Simulation summary

Calculations on the Cl-vacancy pair (Cl_O–Va_O) in baddeleyite (zirconium dioxide) (q = -2, S = 1/2, 4-fold and 3-fold coordinated O sites with mean Zr–O distances of 2.21 and 2.09 Å, approximate C1 symmetry) with PBEsol on HSE06 geometries yield a net spin magnetization summed over all Cl sites of 0.01 electrons, a net spin magnetization summed over all O sites of 0.28 electrons and a net spin magnetization summed over all Zr sites of 0.71 electrons.